First-principles data

At the r2SCAN meta-GGA level, Ti3Co2In3 (P-62m) shows an energy of formation of -0.28 eV/atom.
At the r2SCAN+rVV10 level, SnTa2O5Cl2 (I4/mmm) shows a calculated band gap of 2.00 eV.
At the r2SCAN meta-GGA level, LiFeSe2 (Pna2_1) shows a net moment of 0.00 μB/atom.
At the r2SCAN meta-GGA level, LuZnSn (P6_3/mmc) shows a net moment of 0.00 μB/atom.